Calculated properties

crystal, space group, theory, remark, E_f [eV per atom]
LaLiIn5, P4/mmm, rev-vdW-DF2, doubtful: it includes the strain energy of another functional's geometry, -0.34
In4NAs2Sb, P-4m2, LDA, doubtful: it includes the strain energy of another functional's geometry, -0.05